First-principles data

With r2SCAN+rVV10, we obtain for a short-circuited VN(111)/Ga$_{0.67}$Sc$_{0.33}$N(0001)/VN(111) capacitor with a wurtzite film and V-terminated electrodes (8 cation planes, zigzag-chain ordering, coherently strained B1 VN, single domain, planes numbered from the P-tail interface) (remark: not checked against measurements; an interface reacted) a cation ⟨q$_{Bader}$⟩ in cation layer 1 of 1.09 e, a cation ⟨q$_{Bader}$⟩ in cation layer 2 of 1.67 e, a cation ⟨q$_{Bader}$⟩ in cation layer 3 of 1.70 e, a cation ⟨q$_{Bader}$⟩ in cation layer 4 of 1.70 e, a cation ⟨q$_{Bader}$⟩ in cation layer 5 of 1.70 e and a cation ⟨q$_{Bader}$⟩ in cation layer 6 of 1.69 e.
Calculations on the RhAl(110)/w-AlN(0001)/RhAl(110) heterostructure under short-circuit boundary conditions (8 cation planes thick, CsCl-type RhAl strained to fit the film, abrupt single-domain model, polarized from bottom to top, with one N moved from the film's outermost layer into the electrode at the bottom interface, one per 83 Å², neutral cell, planes counted from the interface that the polarization points away from) with r2SCAN+rVV10 (remark: not checked against measurements; the electrode is strained by up to 6.4%; an electrode reconstructed) yield a cation ⟨q$_{Bader}$⟩ in cation layer 1 of 2.35 e, a cation ⟨q$_{Bader}$⟩ in cation layer 2 of 2.40 e, a cation ⟨q$_{Bader}$⟩ in cation layer 3 of 2.40 e, a cation ⟨q$_{Bader}$⟩ in cation layer 4 of 2.40 e, a cation ⟨q$_{Bader}$⟩ in cation layer 5 of 2.40 e and a cation ⟨q$_{Bader}$⟩ in cation layer 6 of 2.40 e.